Calculated properties

PBEsol+SOC predicts that cubic W4TiSc (F-43m) has a calculated VBM–CBM gap of 0.00 eV.

r²SCANh predicts that monoclinic ScInGe2O7 (C2) (lattice fixed to that of YScGe2O7) has a calculated VBM–CBM gap of 4.28 eV.